compound & symmetry & case & method & result & lab value \\
\hline
(121)-oriented orthorhombic TiOsGe surface & Ima2 & - & DFT-r2SCAN & surface energy 2.1 J/m² & - \\
(100)-oriented tetragonal CdAl$_4$Sb$_4$S surface & I$\bar{4}$ & - & r²SCAN+rVV10 & surface energy 0.7 J/m² & - \\
rutile TiO$_2$ & - & light: sun, lifetime: 1, gap: HSE06, bands: semilocal & HSE06, without spin-orbit coupling & computed band gap in the cell 3.38 eV & band gap = 3.0 eV (rutile, bulk) \\
monoclinic BaSrSiO$_4$ & P2$_1$/m & - & the RPA on formation and cohesion (on r²SCAN's orbitals) & cohesive energy by the RPA 5.78 eV per atom; formation energy by the RPA -3.27 eV per atom & - \\
orthorhombic SrZnSnSe$_4$ & Ama2 & - & DFT-r2SCAN & electronic permittivity by r2SCAN 6.13 & - \\
(10$\bar{1}$1)-oriented hexagonal Mg$_2$Ga surface & P$\bar{6}$2c & - & DFT-r2SCAN & surface energy 0.8 J/m² & - \\
tetragonal Cu$_2$ZnGeTe$_4$ & I$\bar{4}$ & - & HSE06+D3 & volume 26 Å³ per atom & - \\
orthorhombic Mg$_5$Te$_4$S & Immm & - & DFT-r2SCAN & formation energy -1.1 eV per atom & - \\
orthorhombic LaTh$_3$Bi$_4$ & Cmmm & - & DFT-r2SCAN & formation energy -0.9 eV per atom & - \\
rhombohedral CdCN$_2$ & R$\bar{3}$m & - & DFT-r2SCAN & shear modulus 24 GPa; Young's modulus 65 GPa & - \\
rhombohedral Mn$_3$Co$_3$Ga$_2$ & R3m & - & r²SCAN, Reuss's bound at 300 K & Reuss bulk modulus at 300 K by r2SCAN 135.6 GPa & - \\
tetragonal Ti$_5$In$_2$Sb & I4/mmm & - & r²SCAN+rVV10 & bulk modulus 120 GPa & - \\
Magnéli phase V5O9 & P-1 & - & r²SCAN+U+rVV10 & density 4.71 g/cm³; energy above competing phases 2 meV/atom; states at Fermi level 0.14 per eV per atom & - \\
LiNbO3-type FeInO3 & R3c & - & r²SCAN+U & bulk modulus 186 GPa & - \\
tetragonal Mn$_4$N$_3$ & I4/mmm & - & DFT-r2SCAN & volume 10 Å³ per atom & - \\
monoclinic MgZn$_2$Se$_3$ & Cc & - & derived from DFT (r²SCAN) & band gap of the r2SCAN run from which G0W0 starts 2.36 eV & - \\